compound  space group  system  functional  result
MnSnPb  #46  -  TASK  total magnetic moment per atom 1.25 Bohr magnetons per atom
LaY3Sc4Pt8  #139  -  DFT-r2SCAN  ρ 11.23 g/cc; mean NN distance 2.869 Å; length of lattice vector a 6.808 Å; lattice parameter c 13.69 Å; average distance between Y and its 14 nearest neighbours 3.205 Å; average distance between La and its 14 nearest neighbours 3.245 Å
Sr2Mg2Sb3  #2  neutral Sb-site vacancy (V_Sb) (3-fold site), supercell of 28 atoms  DFT-HSE06  theoretical largest spacing between adjacent energy levels near the Fermi level 0.454 eV; theoretical electronic gap between occupied and empty levels 0.454 eV; net magnetic moment of the simulation cell (spin only) 1 Bohr magnetons; maximum local spin moment 0.169 Bohr magnetons
Zn2ZrGe2  Cmcm  -  HISS  average DOS within approximately ±0.2 eV of the Fermi level 0.238 states/eV per atom